Computed values

C20H14N2 in P-1, at 1 GPa by DFT-LDA → hole mass (harmonic mean over directions) 2.840 m_e